Computed values

Formula & Symmetry & Case & Theory & Remark & net magnetization [μB/atom] \\
\hline
Co₄PdNi & Amm2 & - & r²SCAN & - & 1.4 \\
nickel oxide & I4/m & lattice fixed to that of ZnO & BLYP & - & 1.0 \\
ReFe₂Al & F4̄3m & - & DFT-LDA & - & 0.6 \\
MoPO₅ & C2/c & - & r²SCAN & - & 0.1 \\
dicobalt silicide & Fm3̄m & - & LDA (VWN) & - & 0.1 \\
MnFePdNi & P2/m & - & optB88-vdW & not the ground state & 1.8 \\
Fe3SnCd2 & P4/mmm & on the lattice of Fe3GaCd2 & TASK & - & 1.4 \\
CrAl₅ & P6̄2m & - & r²SCAN & - & 0.2 \\
HfMnCoRh & F-43m & +0.5% uniaxial strain along [001] & GGA-PBEsol & - & 1.2 \\
MgLa₂CrO₆ & R3̄ & -0.8% isotropic strain within the (0001) plane & GGA-PBEsol & - & 0.2 \\
TiCo & Pm3̄m & [111] axis strained uniaxially by -2.4% & GGA-PBEsol & doubtful & 0.3 \\
CoAg₆Al & P4/mmm & +2.25% isotropic strain within the (001) plane & PBEsol+SOC & - & 0.0 \\
Fe₃Pb₂ & R3̄m & lattice fixed to that of Fe₃Sn₂ & r²SCAN & - & 1.4 \\
Y₂TiMoCSi₂ & Cm & Cm ordered phase, 33% dissimilar pairs & r²SCAN & - & 0.1 \\
L12 Fe₃Ga & - & [110] axis strained uniaxially by -1% & optB88-vdW+SOC & - & 1.7 \\
Fe₃CoPtNi₇ & Pmmm & - & r2SCAN+rVV10 & - & 1.4 \\